Computed values

When intermetallic PtNi$_4$ [I4/m, tetragonal] (biaxially strained by +1.6% in the (001) plane) is calculated with BLYP, the density of states within about 0.2 eV of the Fermi level is 1.495 states/eV per atom, the spin polarisation near the Fermi level is -74.67 % and the largest spin moment on one atom is 0.645 μB.

When W2As2Se [R-3m] is calculated with LDA, the density of states within about 0.2 eV of the Fermi level is 0.463 states/eV per atom.

We ran PBEsol on iron zinc silicide (Fe$_6$ZnSi) [P-6m2, hexagonal] and found that its density of states within about 0.2 eV of the Fermi level is 0.963 states/eV per atom, its spin polarisation near the Fermi level is 12.36 %, its largest spin moment on one atom is 2.052 μB, its magnetocrystalline anisotropy (positive for an easy axis) is -0.108 meV/atom, its magnetocrystalline anisotropy per volume (positive for an easy axis) is -1.559 MJ/m³ and its orbital moment of the most magnetic element is 0.048 μB.

We ran TM on BiSb$_3$S$_3$Te$_3$ [Imm2, orthorhombic] (pressurized to 6 GPa) and found that its density of states within about 0.2 eV of the Fermi level is 0.472 states/eV per atom.

When FeCo2Rh [I-4m2] is calculated with LDA, the density of states within about 0.2 eV of the Fermi level is 1.791 states/eV per atom, the mean Fermi velocity is 2.181 10⁵ m/s, the spin polarisation near the Fermi level is 17.27 % and the largest spin moment on one atom is 2.119 μB.

When intermetallic ZrTiCo$_2$ [Fm-3m, cubic] (biaxially strained by -1.6% in the (111) plane) is calculated with N12, the density of states within about 0.2 eV of the Fermi level is 1.278 states/eV per atom, the mean Fermi velocity is 2.843 10⁵ m/s, the spin polarisation near the Fermi level is -6.59 %, the largest spin moment on one atom is 0.498 μB, the energy relative to the unstrained cell is 3.076 meV/atom and the mean in-plane stress, positive in tension is -1.500 GPa.

We ran PBEsol on intermetallic Ru$_3$AgCu$_2$ [P3m1, trigonal] and found that its density of states within about 0.2 eV of the Fermi level is 1.048 states/eV per atom.

We ran PBEsol on β-zirconium monosilicide (-1% uniaxial strain parallel to [001]) and found that its density of states within about 0.2 eV of the Fermi level is 0.265 states/eV per atom, its mean Fermi velocity is 4.983 10⁵ m/s, its energy relative to the unstrained cell is 0.996 meV/atom and its uniaxial stress, positive in tension is -1.966 GPa.

When CdPd2Ag [Fm-3m] is calculated with PBEsol, the density of states within about 0.2 eV of the Fermi level is 0.247 states/eV per atom and the mean Fermi velocity is 8.339 10⁵ m/s.

We ran r2SCAN on HgAg4 [Immm] and found that its density of states within about 0.2 eV of the Fermi level is 0.284 states/eV per atom.

When scandium titanium arsenide (Sc$_2$TiAs$_3$) [P-3m1, trigonal] is calculated with rSCAN, the density of states within about 0.2 eV of the Fermi level is 0.404 states/eV per atom.

We ran PBEsol on lutetium tin carbide (Lu$_3$SnC) [Pm-3m, cubic] and found that its density of states within about 0.2 eV of the Fermi level is 0.390 states/eV per atom, its shear modulus (Hill average) is 75.68 GPa, its Young's modulus (Hill average) is 180.5 GPa, its elastic constant C11 is 218.5 GPa, its elastic constant C12 is 37.41 GPa and its elastic constant C44 is 67.12 GPa.

When titanium nickel silicide (TiNiSi$_2$) [Pmn2$_1$, orthorhombic] is calculated with LDA, the density of states within about 0.2 eV of the Fermi level is 0.386 states/eV per atom.

When CuHgGe$_2$P$_3$As [P1, triclinic] is calculated with r2SCAN, the density of states within about 0.2 eV of the Fermi level is 0.462 states/eV per atom.

When Sc2TaCo [Imm2] (+2% biaxial strain in the (010) plane, other dimensions held) is calculated with LDA, the density of states within about 0.2 eV of the Fermi level is 1.053 states/eV per atom and the mean Fermi velocity is 2.321 10⁵ m/s.

We ran PBEsol on intermetallic V$_2$Cu$_3$Ni$_3$ [Pmmm, orthorhombic] and found that its density of states within about 0.2 eV of the Fermi level is 1.276 states/eV per atom, its spin polarisation near the Fermi level is 77.57 % and its largest spin moment on one atom is 1.459 μB.